| Compound | Functional | Energy from the start [eV] |
|---|---|---|
| Si: silicon with 3 B and 1 Ga added, and 3 Si removed, in charge state −1, structure 73f6d1 | PBEsol | 0.14 |